Simulation summary

Task: estimate the DFT (r2SCAN) result for CuAgB2S2Se2 (C2) (-1.6% biaxial strain in the (010) plane).
Answer: E<sub>strained</sub> − E<sub>unstrained</sub> 3.112 meV/atom and average in-plane stress (tensile positive) -1.926 GPa

Task: estimate the HSEsol result for Ca<sub>2</sub>MgPd<sub>2</sub> (Immm) (biaxially strained by +1.6% in the (001) plane).
Answer: near-Fermi-level density of states (DOS, window half-width ≈ 0.2 eV) 0.352 states/eV per atom, E<sub>strained</sub> − E<sub>unstrained</sub> 3.844 meV/atom and average in-plane stress (tensile positive) 1.792 GPa

Q: What does DFT (r2SCAN) give for Mn2RhB2 (Cmmm)?
A: The near-Fermi-level density of states (DOS, window half-width ≈ 0.2 eV) is 0.370 states/eV per atom, the spin polarization near E<sub>F</sub> is 23.81 % and the maximum site-projected spin moment is 3.099 Bohr magnetons.

Task: estimate the hybrid DFT (HSE06) result for indium orthovanadate (InVO<sub>4</sub>) (F-43m) (lattice parameters set to InTaO<sub>4</sub> values).
Answer: lowest zone-centre optic mode frequency (negative when imaginary) 152.2 1/cm